First-principles data

Q: What does rev-vdW-DF2 give for CHC(a) → CH(a) + C(a) on the ruthenium (10-11) surface (remark: not checked against measurements)?
A: The reaction energy relative to isolated adsorbed species, without coadsorbate interactions is -1.05 eV.